Computed values

Task: estimate the r²SCAN+rVV10 result for AuSb5Sr8 (I-4, No. 82).
Answer: conduction-band density-of-states effective mass 8.4 m_0, effective density of states for electrons at T = 300 K 6.2e+20 cm^-3, ΔE to next CB 0.07 eV, valence-band hole effective mass 1.2 m_0, density of states effective mass of holes 2.7 m_0 and Nv at 300 K 1.1e+20 cm^-3

Q: What does r²SCAN+rVV10 give for GeMg2Se4 (I-42m, No. 121)?
A: The conduction-band density-of-states effective mass is 0.53 m_0, the effective density of states for electrons at T = 300 K is 9.6e+18 cm^-3, the ΔE to next CB is 1.75 eV, the valence-band hole effective mass is 0.71 m_0, the density of states effective mass of holes is 0.74 m_0 and the Nv at 300 K is 1.6e+19 cm^-3.

Q: What does DFT (r2SCAN) give for Gd2O7Ti2 (C2/m, No. 12)?
A: The conduction-band density-of-states effective mass is 15 m_0, the effective density of states for electrons at T = 300 K is 1.5e+21 cm^-3, the CB1–CB2 separation within the CBM spin channel is 0.01 eV, the valence-band hole effective mass is 2.4 m_0, the density of states effective mass of holes is 3.0 m_0 and the Nv at 300 K is 1.3e+20 cm^-3.

Task: estimate the r²SCAN+rVV10 result for Ag2Ba3Te4 (C2/m, No. 12).
Answer: conduction-band density-of-states effective mass 0.71 m_0, effective density of states for electrons at T = 300 K 1.5e+19 cm^-3, ΔE to next CB 0.36 eV, valence-band hole effective mass 0.74 m_0, density of states effective mass of holes 1.4 m_0 and Nv at 300 K 4.2e+19 cm^-3

Task: estimate the r²SCAN+rVV10 result for Ba2CeSe5Zn (Cmc2_1, No. 36).
Answer: conduction-band density-of-states effective mass 27 m_0, effective density of states for electrons at T = 300 K 3.6e+21 cm^-3, ΔE to next CB 0.00 eV, valence-band hole effective mass 1.1 m_0, density of states effective mass of holes 1.5 m_0 and Nv at 300 K 4.8e+19 cm^-3

Q: What does r²SCAN+rVV10 give for Br6FrI (C2/m, No. 12)?
A: The conduction-band density-of-states effective mass is 2.8 m_0, the effective density of states for electrons at T = 300 K is 1.2e+20 cm^-3, the ΔE to next CB is 0.09 eV, the valence-band hole effective mass is 0.64 m_0, the density of states effective mass of holes is 0.83 m_0 and the Nv at 300 K is 1.9e+19 cm^-3.

Task: estimate the r²SCAN+rVV10 result for Cd4PoSe3 (Pmm2, No. 25).
Answer: conduction-band density-of-states effective mass 0.057 m_0, effective density of states for electrons at T = 300 K 3.4e+17 cm^-3, ΔE to next CB 2.24 eV, valence-band hole effective mass 0.39 m_0, density of states effective mass of holes 1.5 m_0 and Nv at 300 K 4.6e+19 cm^-3

Task: estimate the DFT (r2SCAN) result for As2Ga2Sr (P6_3/mmc, No. 194).
Answer: conduction-band density-of-states effective mass 0.056 m_0, effective density of states for electrons at T = 300 K 3.3e+17 cm^-3, ΔE to next CB 0.67 eV, valence-band hole effective mass 0.11 m_0, density of states effective mass of holes 0.20 m_0 and Nv at 300 K 2.3e+18 cm^-3